Computed values

According to PBEsol ΔSCF on r2SCAN+rVV10 geometries, a surface Hf atom (bonded to 6 O, and to F of the adsorbate; 1.6 Å below the adsorbate-free surface's top heavy atom) beside reacted F2 (split into F (on N) and F (on Hf)) on aminated monoclinic HfO2(001), with 3.8 bridging NH2 and 3.8 bridging OH per nm² (coverage 0.95 per nm²) (remark: its lab check passed, but had no case like this; the surface is metastable, as it has a lower form; other products may be lower; less sure for a transition metal in a compound) has a Hf 4f7/2 relative binding energy (substrate line set to zero) of 0.21 eV.